Au4ZnIn2Sn3 (P3m1, no. 156) was studied in r2SCAN meta-GGA, where its field gradient Vzz (Zn) equals -1.38 ×10²¹ V/m², its field gradient's asymmetry (Zn) equals 0.00, its quadrupole coupling size (Zn) equals 4.08 MHz and its highest NQR line (Zn) equals 1.22 MHz. Within r2SCAN meta-GGA, TiGaGe (Cmcm) is found to have an electrons per atom (filled shells, Ge 4s) of 1.4, a band centre from the Fermi level (filled shells, Ge 4s) of -8.78 eV, an electrons per atom (filled shells, Ge 4p) of 2.8 and a band centre from the Fermi level (filled shells, Ge 4p) of -3.62 eV.